DFT results

Hg2Cd2SSe3 [#6], neutral Se monovacancy (VSe) (site 3 of 3), 32-atom cell, from the pure elements by PET-OMAD-S (machine-learned potential) => defect formation enthalpy ΔH_f 1.84 eV
Bi2Sc2Sb2Te9, neutral Te monovacancy (VTe) (site 3 of 9) in a sheet, 30-atom cell, from the pure elements by PET-MAD-S 1.6 (machine-learned potential) => defect formation enthalpy ΔH_f 1.88 eV
Cs2HgI4 [P21], neutral I vacancy (site 3 of 4), 28-atom cell, from the pure elements by HSE06 (remark: doubtful: it includes the strain energy of another functional's geometry) => defect formation enthalpy ΔH_f 2.31 eV
Rb2MgCl2Br2 [I4/mmm], neutral Mg vacancy, 35-atom cell, from the pure elements by PET-OMat-S (machine-learned potential) => defect formation enthalpy ΔH_f 6.64 eV
AlWTa2C2 [#156], neutral Al monovacancy (VAl) (next to 6 Al, 3 Ta and 3 W), 48-atom cell, from the pure elements by r2SCAN => defect formation enthalpy ΔH_f 1.96 eV
InZnCa [#157], neutral Zn monovacancy (VZn), 27-atom cell, from the pure elements by PET-OMAD-S (machine-learned potential) => defect formation enthalpy ΔH_f 1.03 eV
Ga4N3P [#121], neutral N monovacancy (VN) (site 2 of 2), 32-atom cell, from the pure elements by HSE06 (remark: doubtful: it includes the strain energy of another functional's geometry) => defect formation enthalpy ΔH_f 2.39 eV
Sc2AsSe [P4/mmm], neutral Se-on-Sc antisite (next to 4 As and 2 Se), 32-atom cell, from the pure elements by SevenNet-l3i5 (machine-learned potential) => defect formation enthalpy ΔH_f 4.11 eV
PdLaMg [#189], neutral antisite Mg on the La sublattice (MgLa), 27-atom cell, from the pure elements by r2SCAN => defect formation enthalpy ΔH_f 0.87 eV
Rh2RuYC [#123], neutral Y monovacancy (VY), 30-atom cell, from the pure elements by HSE06 (remark: doubtful: it includes the strain energy of another functional's geometry) => defect formation enthalpy ΔH_f 5.99 eV
Al3Ga4P4As3 [#44], neutral Ga monovacancy (VGa) (site 3 of 4), 28-atom cell, from the pure elements by LDA (remark: doubtful: it includes the strain energy of another functional's geometry) => defect formation enthalpy ΔH_f 3.99 eV
NiLiF3 [#148], neutral antisite Ni on the Li sublattice (NiLi), 40-atom cell, from the pure elements by r2SCAN => defect formation enthalpy ΔH_f 5.23 eV
Mn3RuS6 [#148], neutral Mn monovacancy (VMn) (site 1 of 2), 30-atom cell, from the pure elements by r2SCAN (remark: not the ground state; doubtful) => defect formation enthalpy ΔH_f 3.03 eV
Hf2ZrSn2Se10 [P-3m1], neutral Zr-on-Sn antisite, 45-atom cell, from the pure elements by TM (remark: doubtful: it includes the strain energy of another functional's geometry) => defect formation enthalpy ΔH_f -2.18 eV
Cs2SiS3 [#12], neutral antisite S on the Si sublattice (SSi), 36-atom cell, from the pure elements by rev-vdW-DF2 (remark: doubtful: it includes the strain energy of another functional's geometry) => defect formation enthalpy ΔH_f 3.44 eV
In3CuAu12 [#38], neutral interstitial N (N_i), 32-atom cell, from the pure elements by PBEsol => defect formation enthalpy ΔH_f 2.81 eV